Within DFT-r2SCAN, a MoMg3N4(110) slab (Pmn2_1, orthorhombic) is found to have a surface energy of 1.28 J/m².